{"formula": "C3H7N4Cl", "sg": "C2/c, monoclinic", "xc": "r2SCAN+rVV10 shifted to the HSE06 gap", "RI (long-wavelength limit)": 1.71, "high-frequency dielectric constant ε∞": 2.93, "refractive index at a wavelength of 589 nm": 1.74, "birefringence Δn at long wavelengths": 0.214, "birefringence at a wavelength of 589 nm": 0.229, "Abbe number Vd": 38}
{"formula": "Sc3RuC3", "sg": "Cmcm, orthorhombic", "xc": "r2SCAN meta-GGA", "magnetic moment per atom [μB per atom]": 0.05}
{"formula": "Cu5As", "sg": "P-62m, hexagonal", "xc": "r2SCAN meta-GGA", "imaginary part of the interband dielectric function at 0.5 eV": 47, "imaginary part of the interband dielectric function at 0.75 eV": 31, "imaginary part of the interband dielectric function at 1 eV": 15, "imaginary part of the interband dielectric function at 1.25 eV": 23, "imaginary part of the interband dielectric function at 1.5 eV": 38, "imaginary part of the interband dielectric function at 2 eV": 23}
{"formula": "Ba2GaTaO6", "sg": "R-3m, rhombohedral", "xc": "r2SCAN meta-GGA", "r2SCAN-calculated gap in the absence of spin-orbit effects [eV]": 4.26}
{"formula": "Mg4Pd15Sb", "sg": "P4/mmm, tetragonal", "xc": "r2SCAN meta-GGA", "imaginary part of the interband dielectric function at 3 eV": 11, "imaginary part of the interband dielectric function at 5 eV": 5.1}
{"formula": "Li6VO5Cl", "sg": "F-43m, cubic", "xc": "r2SCAN + spin-orbit coupling", "SOC-induced valence-band spin splitting [meV]": 9, "conduction band spin-splitting energy [meV]": 0.00}
{"formula": "C3H3O3N3", "sg": "C2/c, monoclinic", "xc": "r2SCAN+rVV10", "energy above hull (E_hull) [meV/atom]": 0.0, "energy of cohesion [eV per atom]": 5.13, "ρ [g/cm3]": 1.88}
{"formula": "K2TlAgCl6", "sg": "P21/c, monoclinic", "xc": "r2SCAN+rVV10", "energy above hull (E_hull) [meV/atom]": 0.0, "energy of cohesion [eV per atom]": 3.01, "ρ [g/cm3]": 3.78, "formation energy with SOC [eV per atom]": -1.472}
{"formula": "Sr2ZnGa3Al4", "sg": "P-4m2", "xc": "r2SCAN meta-GGA", "3p orbital population per Al atom (occupied states)": 2.4, "centroid of the occupied Al 3p PDOS (EF = 0) [eV]": -3.27}
{"formula": "AgGeTeSe", "sg": "P4mm, tetragonal", "xc": "r2SCAN+rVV10", "formation energy from the elements [eV per atom]": -0.10}
{"formula": "lanthanum dioxycarbonate (La2O2(CO3))", "sg": "Cmcm, orthorhombic", "xc": "r2SCAN meta-GGA", "m*_DOS (electrons) [m0]": 2.5, "conduction-band effective DOS at 300 K [per cm³]": 1e+20, "splitting between the lowest and second-lowest conduction bands [eV]": 0.00, "effective hole mass [m0]": 1.9, "effective hole mass for density of states calculations [m0]": 3.1, "effective density of states in the valence band at 300 K [per cm³]": 1.3e+20}
{"formula": "K2TlYO4", "sg": "P2/m, monoclinic", "xc": "r2SCAN meta-GGA", "average volume per atom [Å³/atom]": 15.9}